formula; space group; system; functional; remark; result
zircon-type ZrSiO4; -; zirconium-site lanthanum adjacent to a hydrogen interstitial (La_Zr–H_i), charge 0, atom: O with 1 H at 0.99 Å, 1 Si at 1.70 Å, 1 Zr at 2.37 Å and 1 La at 2.59 Å, 1.0 Å from the defect; PBEsol ΔSCF on r²SCAN geometries; such values missed their lab check; O 1s core-level shift relative to the perfect crystal 2.19 eV
amorphous In-Ga-Zn oxide (In:Ga:Zn = 1:1:4); -; "O atom (neighbours Zn at 1.94 Å (which has 4 O), Zn at 1.98 Å (4 O), Zn at 2.01 Å (4 O), Zn at 2.17 Å (5 O); 2.06 Å from the defect) at an O vacancy (charge +2; the missing O was bonded to 4 Zn; nearest metals Zn at 1.9 Å, Zn at 2.0 Å, Zn at 2.2 Å, Zn at 2.5 Å and Zn at 3.4 Å)"; HSE06 ΔSCF on r²SCAN geometries; "not checked against measurements; a learned potential made the glass; includes a lasting rearrangement of the glass; without the cell's charged background, about 0.2 eV higher per unit of positive charge"; O 1s core-level shift (CLS) from the mean O binding energy in the pristine film -0.03 eV
a-Al2O3-coated a-InGaZn4O7; -; "O atom (bonded to 1 H at 0.96 Å, 2 Zn at 1.96 to 2.07 Å and 1 In at 2.21 Å; bonded to the added H; 2.9 Å into the amorphous InGaZn4O7 from the interface) at Mg on Zn's site with added H (charge +1; 2.2 Å into the amorphous InGaZn4O7 from the interface) in a stack"; HSE06 ΔSCF; "atoms' shifts narrowly missed their lab check; one small model of the interface"; EB − ⟨EB⟩ for O 1s (average taken inside the amorphous InGaZn4O7 without the defect) 1.84 eV
hydroxylated hexagonal La2O3(0001) (10.0 OH/nm²); -; "surface O atom (bonded to 2 H and 2 La; donating an H bond to F, donating an H bond to O; 0.2 Å above the adsorbate-free surface's top heavy atom) beside the adsorbed product of the step O-H* + WF6 → O-WF5* + HF, at a coverage of 0.83/nm²"; r²SCAN ΔSCF on r²SCAN+rVV10 geometries; "its lab check passed, but had no case like this; one of several forms of this termination; the surface is metastable, as it has a lower form; the substrate's O line converged slowly; the product may have lower forms; a little less sure, as it converged slowly"; "oxygen 1s core-electron binding energy shift (ΔCEBE) from the same level in the substrate 4.06 eV; final-state term of ΔEB(O 1s) relative to the substrate peak 1.93 eV"
hydroxylated wurtzite ZnO(0001) surface with 5.6 OH per nm² in bridge sites; -; "O atom (bonded to 2 H, and to Zn of the surface; donating 2 H bonds to O) of intact adsorbed H2O, at a coverage of 0.92/nm²"; HSE06 ΔSCF on r²SCAN+rVV10 geometries; "not checked against measurements; the slab has an unscreened polarization field; a bond of the surface opens"; O 1s core-level shift with respect to O bound to 2 H atoms in gaseous H2O -4.52 eV
InGaZnO4 quenched into the amorphous state at 3 K ps⁻¹; -; O atom (neighbours Zn at 1.96 Å (which has 5 O), Zn at 1.99 Å (4 O), Zn at 2.00 Å (4 O), In at 2.21 Å (6 O)), defect-free quenched configuration #6; HSE06 ΔSCF on r²SCAN geometries; "not checked against measurements; a learned potential made the glass"; O 1s core-level shift (CLS) from the mean O binding energy in the pristine film -0.38 eV
a-InGaO (In:Ga = 1:5); -; "O atom (neighbours Ga at 1.82 Å (which has 4 O), Ga at 1.85 Å (4 O), Ga at 1.91 Å (4 O); 2.44 Å from the defect) at an O vacancy (charge +2; the missing O was bonded to 3 Ga; nearest metals Ga at 2.1 Å, Ga at 2.4 Å, Ga at 3.0 Å, Ga at 3.1 Å and Ga at 3.6 Å)"; LAK ΔSCF on r²SCAN geometries; "not checked against measurements; a learned potential made the glass; includes a lasting rearrangement of the glass; without the cell's charged background, about 0.2 eV higher per unit of positive charge"; O 1s core-level shift (CLS) from the mean O binding energy in the pristine film 0.83 eV
(001)Si/Si2N2O structure; -; "O atom (bonded to 2 Si at 1.60 to 1.62 Å with an angle of 116°; 2.6 Å from the defect's centre; 4.1 Å into the amorphous Si2N2O from the other interface) at a Si dangling bond (backed by two N and one O) with added OH (charge 0; 3.9 Å into the amorphous Si2N2O from the interface) in a stack"; r²SCAN ΔSCF on HSE06 geometries; "atoms' shifts narrowly missed their lab check; one small model of the interface"; O 1s BE shift vs. the same atom without the defect 0.40 eV
Al2O3/In0.5Ga0.5As(001) stack (cation-terminated substrate); -; "O atom (bonded to 3 Al at 1.70 to 1.93 Å; 5.0 Å from the defect's centre; 5.2 Å into the amorphous Al2O3 from the interface) at an O vacancy (charge 0; 0.8 Å into the amorphous Al2O3 from the interface) in a stack"; PBEsol ΔSCF on HSE06 geometries; "atoms' shifts narrowly missed their lab check; one small model of the interface; the alloy is an ordered stand-in; atoms move off their sites"; "EB − ⟨EB⟩ for O 1s (average taken inside the amorphous Al2O3 without the defect) -0.24 eV; O 1s binding energy shift due to initial-state effects, relative to the line averaged over the interior of the amorphous Al2O3 before the defect is introduced -0.14 eV; total minus initial-state O 1s BE shift, both measured from the mean line inside the amorphous Al2O3 with the defect absent -0.10 eV"
amorphous In-Ga-Zn oxide (In:Ga:Zn = 3:2:1); -; "O atom (neighbours Ga at 1.82 Å (which has 4 O), Ga at 1.89 Å (4 O), In at 2.08 Å (5 O); 3.35 Å from the defect) at an O vacancy holding one H (charge +1; as H on metal; the missing O was bonded to 1 In and 2 Ga; nearest metals Ga at 1.7 Å, Ga at 2.1 Å, In at 2.5 Å, Ga at 3.0 Å and Zn at 3.6 Å)"; r²SCAN ΔSCF; "not checked against measurements; a learned potential made the glass; without the cell's charged background, about 0.2 eV higher per unit of positive charge"; O 1s core-level shift (CLS) from the mean O binding energy in the pristine film 0.19 eV
HfO2/SiO2 on (001) Si0.5Ge0.5 coherently strained to silicon; -; "O atom (bonded to 1 Si at 1.61 Å and 2 Hf at 2.11 to 2.26 Å; 0.4 Å into the amorphous SiO2 from the SiO2/HfO2 interface nearest the channel's lower face) in a stack"; r²SCAN ΔSCF on HSE06 geometries; "atoms' shifts narrowly missed their lab check; one small model of the interface; the alloy is an ordered stand-in"; O 1s BE shift (vs. mean line inside the a-SiO2 on top of the channel) -0.43 eV
a-Al2O3-coated a-In3GaZn2O8; -; "O atom (bonded to 1 Zn at 1.98 Å and 3 In at 2.11 to 2.34 Å; 4.7 Å from the defect's centre; 2.4 Å into the amorphous In3GaZn2O8 from the interface) at an O vacancy (charge 0; 5.2 Å into the amorphous In3GaZn2O8 from the interface) in a stack"; PBEsol ΔSCF on HSE06 geometries; "atoms' shifts narrowly missed their lab check; one small model of the interface"; "EB − ⟨EB⟩ for O 1s (average taken inside the amorphous In3GaZn2O8 without the defect) 0.12 eV; O 1s binding energy shift due to initial-state effects, relative to the line averaged over the interior of the amorphous In3GaZn2O8 before the defect is introduced 0.23 eV; total minus initial-state O 1s BE shift, both measured from the mean line inside the amorphous In3GaZn2O8 with the defect absent -0.11 eV"
amorphous mixed oxide of indium, gallium and zinc in the atomic proportions 3:1:1; -; "O atom (of a hydroxyl; neighbours In at 2.13 Å (which has 5 O), In at 2.16 Å (5 O); H at 0.983 Å; 0.98 Å from the defect) at interstitial H (charge -1; as a hydroxyl; nearest metals In at 2.4 Å, In at 2.7 Å, In at 2.7 Å, In at 3.0 Å and Ga at 3.2 Å)"; LAK ΔSCF on r²SCAN geometries; "a learned potential made the glass; the structure isn't a minimum in HSE06; it may ionize in a larger cell; metals trap two of the electrons, and in HSE06 such forms are almost never as stable as charge +1; without the cell's charged background, about 0.2 eV higher per unit of positive charge"; O 1s core-level shift (CLS) from the mean O binding energy in the pristine film 1.38 eV
a-La2O3-coated a-HfO2; -; "O atom (bonded to 3 La at 2.29 to 2.57 Å; 2.2 Å from the defect's centre; 5.2 Å into the amorphous La2O3 from the interface) at an O vacancy (charge +2; 3.5 Å into the amorphous La2O3 from the interface) in a stack"; HSE06 ΔSCF; "atoms' shifts narrowly missed their lab check; one small model of the interface; includes a wider rearrangement of the stack"; EB − ⟨EB⟩ for O 1s (average taken inside the amorphous La2O3 without the defect) -0.10 eV
amorphous HfO2 on amorphous InGaZnO4; -; "O atom (bonded to 1 H at 0.97 Å, 1 Zn at 2.01 Å and 1 In at 2.10 Å; bonded to the added H; 6.7 Å into the amorphous InGaZnO4 from the interface) at interstitial H (charge +1; 6.8 Å into the amorphous InGaZnO4 from the interface) in a stack"; PBEsol ΔSCF on HSE06 geometries; "atoms' shifts narrowly missed their lab check; one small model of the interface"; "EB − ⟨EB⟩ for O 1s (average taken inside the amorphous InGaZnO4 without the defect) 1.20 eV; O 1s binding energy shift due to initial-state effects, relative to the line averaged over the interior of the amorphous InGaZnO4 before the defect is introduced 0.62 eV; total minus initial-state O 1s BE shift, both measured from the mean line inside the amorphous InGaZnO4 with the defect absent 0.58 eV"
amorphous mixed oxide of indium, gallium and zinc in the atomic proportions 2:1:3; -; "O atom (neighbours Ga at 1.85 Å (which has 3 O), Zn at 2.01 Å (4 O), In at 2.33 Å (5 O), In at 2.46 Å (6 O); 2.61 Å from the defect) at an O vacancy holding one H (charge -1; as H on metal; the missing O was bonded to 1 Ga and 3 Zn; nearest metals Ga at 1.8 Å, Zn at 1.9 Å, Zn at 2.5 Å, Zn at 2.9 Å and Zn at 3.3 Å)"; HSE06 ΔSCF on r²SCAN geometries; "not checked against measurements; a learned potential made the glass; it may ionize in a larger cell; metals trap two of the electrons, and in HSE06 such forms are almost never as stable as charge +1; without the cell's charged background, about 0.2 eV higher per unit of positive charge"; O 1s core-level shift (CLS) from the mean O binding energy in the pristine film 0.27 eV
monoclinic HfO2; P21/c; In on Hf's site next to Mg on Hf's site, charge -1, atom: O with 1 O at 1.50 Å, 1 Mg at 2.06 Å and 1 Hf at 2.21 Å, 2.1 Å from the defect; HSE06 ΔSCF on r²SCAN geometries; such values missed their lab check; "O 1s XPS chemical shift vs. the equivalent site in the defect-free crystal 2.07 eV; O 1s core-level binding energy shift relative to the average over O sites in the perfect crystal 1.81 eV"
pristine W(110); -; "O atom (in C11H10Co2O5; bonded to C, and to 3 W of the surface) of the adsorbed product of the step CCTBA → CO* + C11H10Co2O5* (CCTBA dissociates at its Co-C bond), at a coverage of 0.88/nm²"; RPBE ΔSCF on r²SCAN+rVV10 geometries; "not checked against measurements; the product may have lower forms"; ΔEB(O 1s) + Φ(adsorbate-free surface), relative to gaseous Co2(CO)6(HC≡CtBu), O bonded to C -2.50 eV
amorphous ZrO2 on amorphous Al2O3; -; "O atom (bonded to 3 Zr at 2.09 to 2.21 Å; 2.5 Å from the defect's centre; 2.7 Å into the amorphous ZrO2 from the interface) at an O vacancy (charge -2; 4.2 Å into the amorphous ZrO2 from the interface) in a stack"; HSE06 ΔSCF; "atoms' shifts narrowly missed their lab check; one small model of the interface"; O 1s BE shift vs. the same atom without the defect -0.47 eV
amorphous mixed oxide of indium, gallium and zinc in the atomic proportions 2:1:1; -; "O atom (neighbours In at 2.00 Å (which has 4 O), In at 2.08 Å (6 O), In at 2.14 Å (4 O); 3.24 Å from the defect) at an O vacancy holding one H (charge -1; as H on metal; the missing O was bonded to 3 In and 1 Zn; nearest metals Zn at 1.7 Å, In at 1.9 Å, In at 2.0 Å, In at 2.4 Å and Ga at 3.7 Å)"; r²SCAN ΔSCF; "not checked against measurements; a learned potential made the glass; it may ionize in a larger cell; metals trap two of the electrons, and in HSE06 such forms are almost never as stable as charge +1; without the cell's charged background, about 0.2 eV higher per unit of positive charge"; O 1s core-level shift (CLS) from the mean O binding energy in the pristine film -0.98 eV
amorphous Ga2O3; -; "O atom (neighbours Ga at 1.86 Å (which has 4 O), Ga at 1.88 Å (4 O), Ga at 1.91 Å (4 O); 3.26 Å from the defect) at an O vacancy holding one H (charge +1; as H on metal; the missing O was bonded to 3 Ga; nearest metals Ga at 1.9 Å, Ga at 2.1 Å, Ga at 2.1 Å, Ga at 3.0 Å and Ga at 3.2 Å)"; LAK ΔSCF on r²SCAN geometries; "not checked against measurements; a learned potential made the glass; without the cell's charged background, about 0.2 eV higher per unit of positive charge"; O 1s core-level shift (CLS) from the mean O binding energy in the pristine film 0.36 eV
α-cristobalite SiO2 (101) with a trimethylsiloxy grafting density of 2.4 nm⁻² and a surface OH density of 2.4 nm⁻²; -; "O atom (in a molecule with no bond to the surface; bonded to C; accepting 2 H bonds from O) of intact adsorbed 2,2,6,6-tetramethyl-3,5-heptanedione (enol), at a coverage of 0.61/nm²"; HSE06 ΔSCF on r²SCAN+rVV10 geometries; "not checked against measurements; one of several forms of this termination"; core-level O 1s binding-energy shift (relative to O bonded to C in gaseous Hthd) 0.00 eV
amorphous mixed oxide of indium, gallium and zinc in the atomic proportions 10:1:1; -; "O atom (neighbours Ga at 1.88 Å (which has 3 O), In at 2.10 Å (5 O), In at 2.14 Å (5 O); 2.59 Å from the defect) at an O vacancy with one H 2.7 Å away (charge -1; as H on metal; the missing O was bonded to 3 In; the metals nearest to the vacant site are Ga at 1.6 Å, In at 2.1 Å, In at 2.1 Å, In at 2.2 Å and In at 3.9 Å)"; r²SCAN ΔSCF; "not checked against measurements; a learned potential made the glass; it may ionize in a larger cell; metals trap two of the electrons, and in HSE06 such forms are almost never as stable as charge +1; without the cell's charged background, about 0.2 eV higher per unit of positive charge"; O 1s core-level shift (CLS) from the mean O binding energy in the pristine film -0.40 eV
W(001)/orthorhombic Hf0.5Zr0.5O2/W(001) stack with 6.0 extra O atoms per nm²; -; "O atom (bonded to 1 Zr at 2.12 Å, 2 W at 2.15 to 2.17 Å and 1 La at 2.53 Å; bonded to the added La; 1.5 Å outside the electrode's outer plane that the polarization points towards) at La on Zr's site (2.7 Å into the orthorhombic Hf0.5Zr0.5O2 from the electrode's outer plane that the polarization points towards) in a stack"; r²SCAN ΔSCF; "atoms' shifts narrowly missed their lab check; one small model of the interface; the stack has a lower, rebuilt form; includes a wider rearrangement of the stack; the shift's zero is unsure by a few tenths of an eV"; oxygen 1s binding-energy shift relative to the mean line of defect-free orthorhombic Hf0.5Zr0.5O2 atoms 3 to 5.5 Å from the metal -0.03 eV
(001)Si/HfO2 structure; -; "O atom (bonded to 3 Hf at 2.03 to 2.28 Å; 2.4 Å from the defect's centre; 2.8 Å into the amorphous HfO2 from the interface) at an O vacancy (charge 0; 2.7 Å into the amorphous HfO2 from the interface) in a stack"; PBEsol ΔSCF on HSE06 geometries; "atoms' shifts narrowly missed their lab check; one small model of the interface"; "O 1s BE shift vs. the same atom without the defect 0.11 eV; initial-state contribution to the O 1s core-level shift relative to the same atom without the defect 0.23 eV; contribution of final-state screening to the oxygen 1s XPS shift compared with the same atom without the defect -0.12 eV"
amorphous In-Ga-Zn oxide (In:Ga:Zn = 5:1:6); -; O atom (neighbours Zn at 2.03 Å (which has 5 O), In at 2.06 Å (5 O), In at 2.14 Å (5 O), In at 2.34 Å (6 O)), defect-free, quenched sample 5; LAK ΔSCF on r²SCAN geometries; "not checked against measurements; a learned potential made the glass"; O 1s core-level shift (CLS) from the mean O binding energy in the pristine film 0.09 eV
a-HfO2-coated a-InGaZn4O7; -; "O atom (bonded to 1 Ga at 1.80 Å and 2 Zn at 1.91 to 2.00 Å; 0.8 Å from the defect's centre; 2.6 Å into the amorphous InGaZn4O7 from the interface) at an O vacancy (charge +2; 2.0 Å into the amorphous InGaZn4O7 from the interface) in a stack"; HSE06 ΔSCF; "atoms' shifts narrowly missed their lab check; one small model of the interface; includes a wider rearrangement of the stack; atoms move off their sites"; EB − ⟨EB⟩ for O 1s (average taken inside the amorphous InGaZn4O7 without the defect) 0.71 eV
amorphous mixed oxide of indium, gallium and zinc in the atomic proportions 1:1:2; -; "O atom (neighbours Zn at 1.92 Å (which has 4 O), In at 2.16 Å (5 O), Zn at 2.29 Å (5 O), In at 2.30 Å (6 O); 3.09 Å from the defect) at an O vacancy holding one H (charge +1; as H on metal; the missing O was bonded to 1 In, 1 Ga and 2 Zn; nearest metals Ga at 1.8 Å, Zn at 2.2 Å, In at 2.5 Å, Zn at 2.9 Å and Ga at 3.2 Å)"; HSE06 ΔSCF on r²SCAN geometries; "not checked against measurements; a learned potential made the glass; without the cell's charged background, about 0.2 eV higher per unit of positive charge"; O 1s core-level shift (CLS) from the mean O binding energy in the pristine film -0.50 eV
a-InZnO (In:Zn = 2:1); -; "O atom (neighbours Zn at 1.87 Å (which has 4 O), Zn at 1.90 Å (4 O), Zn at 1.92 Å (4 O); 3.44 Å from the defect) at an O vacancy holding one H (charge -1; as H on metal; the missing O was bonded to 3 In; nearest metals In at 1.8 Å, In at 2.0 Å, In at 3.0 Å, In at 3.5 Å and Zn at 3.5 Å)"; HSE06 ΔSCF on r²SCAN geometries; "not checked against measurements; a learned potential made the glass; it may ionize in a larger cell; metals trap two of the electrons, and in HSE06 such forms are almost never as stable as charge +1; includes a lasting rearrangement of the glass; without the cell's charged background, about 0.2 eV higher per unit of positive charge"; O 1s core-level shift (CLS) from the mean O binding energy in the pristine film -0.63 eV
amorphous mixed oxide of indium, gallium and zinc in the atomic proportions 5:1:3; -; "O atom (neighbours Zn at 1.90 Å (which has 4 O), In at 2.07 Å (5 O), In at 2.11 Å (5 O); 2.89 Å from the defect) at an O vacancy (charge +2; the missing O was bonded to 3 In and 1 Zn; nearest metals Zn at 2.1 Å, In at 2.5 Å, In at 2.6 Å, In at 2.8 Å and Zn at 3.1 Å)"; LAK ΔSCF on r²SCAN geometries; "not checked against measurements; a learned potential made the glass; includes a lasting rearrangement of the glass; without the cell's charged background, about 0.2 eV higher per unit of positive charge"; O 1s core-level shift (CLS) from the mean O binding energy in the pristine film -0.76 eV
SiO2 on the polar faces of 4H-SiC; -; "O atom (bonded to 2 Si at 1.62 to 1.65 Å with an angle of 122°; 2.3 Å from the defect's centre; 3.0 Å into the amorphous SiO2 from the interface at the Si face (0001) of 4H-SiC) at a Si dangling bond (backed by three O) with added Cl (charge 0; 5.0 Å into the amorphous SiO2 from the interface at the Si face (0001) of 4H-SiC) in a stack"; PBEsol ΔSCF on HSE06 geometries; "atoms' shifts narrowly missed their lab check; one small model of the interface"; "EB − ⟨EB⟩ for O 1s (average taken inside the amorphous SiO2 without the defect) -0.03 eV; O 1s binding energy shift due to initial-state effects, relative to the line averaged over the interior of the amorphous SiO2 before the defect is introduced 0.25 eV; total minus initial-state O 1s BE shift, both measured from the mean line inside the amorphous SiO2 with the defect absent -0.28 eV"
a-Al2O3-coated a-SiO2; -; "O atom (bonded to 2 Si at 1.57 to 1.78 Å with an angle of 152°; 2.3 Å from the defect's centre; 5.6 Å into the amorphous SiO2 from the interface) at interstitial H (charge -1; 4.5 Å into the amorphous SiO2 from the interface) in a stack"; HSE06 ΔSCF; "atoms' shifts narrowly missed their lab check; one small model of the interface; includes this model's interface dipole"; EB − ⟨EB⟩ for O 1s (average taken inside the amorphous Al2O3 without the defect) -2.26 eV